Simulation summary

SiH<sub>3</sub>CH<sub>2</sub>CHCH<sub>2</sub> adspecies on the Si-terminated (011) surface of PtSi (cell axes b < a < c) | detailed balance with unit sticking on RPBE//rev-vdW-DF2 (remark: the same calculation in rev-vdW-DF2 missed its lab check on binding energies) | log10 of the desorption rate constant in s⁻¹ at 200 °C 10.5 | log10 of the desorption rate constant in s⁻¹ at 300 °C 11.8 | log10 of the desorption rate constant in s⁻¹ at 400 °C 12.8